Sb6STe8 (Cm, #8), 2D sheet, 2 layers by rVV10 -> energy of cleavage 0.4 J m-2
RhPtPd2Ga2(110) (Pmc21, #26), 10.8 Å film by r²SCAN+SOC (remark: doubtful: it includes the strain energy of another functional's geometry) -> surface energy σ 1.8 J m-2
Co4PdPt4Ni4 (I4/m, #87) by EAM (force field) -> elastic constant C44 86.21 GPa, max. Γ phonon freq. (computed cell) 259.2 1/cm, ΔH_mix relative to Co4Pt5Ni4 (I4/m) and Co4Pd5Ni4 (I4/m) 2.413 meV atom⁻¹, Hill-averaged Poisson ratio 0.376, polycrystalline longitudinal sound velocity 4.431 km s⁻¹, speed of sound (shear waves, polycrystal) 1.973 km s⁻¹
Pd4Cu5 (I4/mmm, #139) by BEEF-vdW -> DOS within ~0.2 eV of E_F 0.500 states/eV per atom
NaZrS2(11-20) (R-3m, #166), 3.6 Å film by TM -> DOS within ~0.2 eV of E_F 0.996 states/eV per atom
Zr2VSe6, Br dopant on a Se site in a sheet, 1 in 24 by EV93 -> WF 5.1 eV
T′-La2CuO4 (I4/mmm), Li substituting for Cu, 1 in 5 by vdW-DF (remark: doubtful: the average over energy may be far from the value at the Fermi level itself, and can even change the other way) -> DOS within ~0.4 eV of E_F 0.394 states/eV per atom
CaGa2Al(001) (Pnma, #62), 5.6 Å film by WC (remark: doubtful: it includes the strain energy of another functional's geometry) -> surface energy σ 1.0 J m-2
OsSbTe (P21/c, #14) by r²SCAN -> lattice constant a 6.664 Å, lattice parameter b 6.566 Å, c-axis length 6.730 Å
ordered Ga0.4Al0.6As0.4Sb0.6(11-20) (R3m, #160), 8.4 Å film by HSE12s -> calculated band-gap energy 1.4 eV
Mg2Ag3In (P-3m1), (11-20) surface, 4.7 Å film by HSE -> calculated band-gap energy 0.0 eV
ordered TiNiCuIn0.5Al0.5 (P-4m2, #115) by HSEsol -> DOS within ~0.4 eV of E_F 0.353 states/eV per atom
AuIn(10-10) (P63/mmc, #194), 14.9 Å film by r²SCAN+SOC (remark: doubtful) -> DOS within ~0.2 eV of E_F 0.386 states/eV per atom
ordered In0.4Ga0.6P0.8Sb0.2 (Cm, #8), Se dopant on a P site (site 4 of 4), 1 in 12 by r²SCAN -> lattice constant a 7.134 Å, lattice parameter b 4.118 Å, c-axis length 16.87 Å, mean distance between the dopant and its 4 nearest neighbours 2.673 Å, atomic volume change ΔΩ/Ω_0 1.652 %
IrCoNi2Al4(100) (I4mm, #107), 8.0 Å film by PET-OMat-S (machine-learned potential) -> surface energy σ 1.7 J m-2
Zr3Au2Al (Fd-3m), Zn substituting for Au, 1 in 8 by GGA-PBEsol -> substitutional energy 0.5 eV